First-principles data

| formula | case | method | remark | EA [eV] |
|---|---|---|---|---|
| BN | sheet | r²SCAN | - | 0.8 |
| W2SeS3 | freestanding sheet | r2SCAN+rVV10 | doubtful | 3.5 |